Calculated properties

## Na4Li12In4GeTe12 (#197)
HSE06 results
energy of formation: -0.9 eV/atom

## InIr3S6 (Pc), no spin
r²SCAN+rVV10 results
computed least direct gap: 0.92 eV

## Li5Cu(PO4)2 (#6)
r²SCAN+U results
energy of formation: -2.4 eV/atom

## La16As2O16Te3Se2 (Immm)
r²SCAN+rVV10 results
energy of formation: -3.3 eV/atom

## LiHf2Ge2 (#127)
PBEsol results
volume: 17 Å³/atom

## Cs7Ag4 (P-3m1)
r2SCAN results
density: 2.48 g/cm³
cohesive energy: 1.41 eV/atom

## Mn5Co6Ge (#71)
r2SCAN results
energy of formation: -0.2 eV/atom

## CuBS2 (#33)
r2SCAN results
density: 4.07 g/cm³
energy above competing phases: -12 meV/atom
cohesive energy: 4.44 eV/atom

## ReSi (P-6m2)
r2SCAN results
net moment: 0.0 μB/atom

## Ca2FeNbO6 (#146)
r²SCAN+U results
computed least direct gap: 2.81 eV

## Zr8C3N4 (#12)
r2SCAN results
ratio of the second-greatest to the greatest of the three principal plasma energies: 0.93
share of sunlight that a flat surface absorbs: 45 %
transmittance of daylight through a film 200 nm thick: 0.00 %
plasmonic quality −ε1/ε2 at 555 nm: 0.35
reflectance at 555 nm: 53 %
contrast of the reflectance between polarisations at 555 nm: 2 points

## (111)-oriented Na4AgAlTe4 surface (#61)
r²SCAN+rVV10 results
ionization energy: 4.2 eV

## Dy2RhCu (#225)
r2SCAN results
phonon-limited resistivity at 300 K along the best direction in r2SCAN: 15.96 μΩ cm
ratio of the highest to the lowest resistivity by direction in r2SCAN: 1.00
phonon-limited resistivity at 77 K by Ziman's formula in r2SCAN: 3.34 μΩ cm
rise of the phonon-limited resistivity with temperature at 300 K in r2SCAN: 0.344 % per K
Drude lifetime of the electrons at 300 K in r2SCAN: 9.6 fs
plasma energy in r2SCAN: 5.65 eV

## Pb4CuSe4Br (#156)
HSEsol results
energy of formation: -0.6 eV/atom

## HgZnTi2O6 (#146)
r2SCAN results
volume: 11 Å³/atom

## Li2Ti3Pd2AuIn3 (I-4m2), (112) surface
r2SCAN results
remark: may be polar
surface energy: 1.6 J/m2